Simulation summary

* Q³ α-cristobalite SiO2(101) surface (4.9 SiOH nm⁻²), band of the torsion of OH bonded to Si (mixed with the motion of the slab's own bonds; the highest in wavenumber of 3 such; one mode per cell) at the reacting site after the step Si-O-H* + HfCl4 → Si-O-HfCl3* + HCl (earlier: SiCl4 binds at O-H and loses Cl as HCl, then H2O replaces the grafted group's Cl with OH, releasing HCl (three times)), computational cell 1.6 nm² in area: GGA-PBEsol (remark: such values missed their lab check in r2SCAN+rVV10; the product may have lower forms; less sure, as it couples to atoms that were held) harmonic normal-mode frequency 843 cm⁻¹
* Si(001)-(2×1) slab with the remaining surface sites passivated by hydrogen, band of the rock of GeH3 bonded to Ge (2 modes per cell) at the reacting site after the step Ge2H6(g) → Ge2H5* + H* (at the two atoms of one dimer (bare Si and bare Si)), computational cell 2.4 nm² in area: r²SCAN+rVV10 (remark: the product may have lower forms) intensity-weighted mean harmonic frequency 462 cm⁻¹, harmonic frequency with H replaced by D 330 cm⁻¹